{"compound": "TiV3C2P2", "space_group": "P3m1", "method": "DFT (PBEsol)", "cell volume per atom [A^3/atom]": 11.1}
{"compound": "Ag-Al compound Ag2Al", "space_group": "P-62m", "method": "PET-OMat-S (machine-learned potential)", "cell volume per atom [A^3/atom]": 16.9}